First-principles data

- Mn3Ir3Co3Pb2Si in Imm2: DFT (PBEsol) bulk modulus K 195 GPa
- Ta-Nb-Sn compound TaNbSn in I4mm: DFT (PBEsol) bulk modulus K 172 GPa
- Sc-Cu-Al-Ga compound Sc₂Cu₄AlGa₅ in Cmmm: DFT (PBEsol) bulk modulus K 110 GPa
- W6Mo in Fmmm: GFN1-xTB (tight binding) bulk modulus K 243 GPa